Computed values

r2SCAN meta-GGA predicts that the Zr2CoNi(331) surface in Fm-3m has a surface energy per unit area of 1.89 J m-2.
r2SCAN meta-GGA gives Ti2VPd in Fm-3m a theoretical density of 6.81 g/cm^3, a ΔE vs. competing phases of 89 meV atom⁻¹, a cohesive energy of 4.80 eV atom⁻¹ and a N(E_F) of 0.90 per eV per atom.
r²SCAN+rVV10 predicts that AgGe2As3 in Cc has a crystal elongation from the Wulff construction of 1.01, a flatness of the crystal's equilibrium form of 1.154, a relative area of the most exposed facet family in the Wulff construction of 30 %, a surface energy weighted by Wulff facet area fractions of 0.65 J m-2, a formation energy at a particle size of 5 nm of 0.157 eV atom⁻¹ and a sphericity Ψ of the equilibrium particle shape of 0.94.
r²SCAN+rVV10 predicts that Sc3AlO6 in Ia-3 has a volume of 11.0 Å3/atom.